First-principles data

revPBE predicts that the (100) facet of CuSe2 (copper diselenide) in Pnnm (film thickness 5.1 Å) has a work function of 4.86 eV.